Simulation summary

| Formula | Symmetry | Case | Method | Remark | Formation energy [eV] |
|---|---|---|---|---|---|
| In4TeSe2S | P3m1, #156 | neutral S-on-Te antisite defect (S_Te), 32-atom host supercell, chemical potentials taken from the elemental phases | PBE+D3(BJ) | - | -0.79 |
| AlSc2N3 | P-3m1, #164 | neutral Sc monovacancy (V_Sc) (site 3 of 3), 48-atom host supercell, chemical potentials taken from the elemental phases | PET-OMat-S (machine-learned potential) | - | 9.05 |
| Cd2SSe | R3m, #160 | neutral Se monovacancy (V_Se), 28-atom host supercell, chemical potentials taken from the elemental phases | r²SCAN+rVV10 | doubtful: it includes the strain energy of another functional's geometry | 3.10 |
| HfGeSi4N8 | I-4, #82 | neutral interstitial O (O_i), 28-atom host supercell, chemical potentials taken from the elemental phases | DFT-PBEsol | - | -0.20 |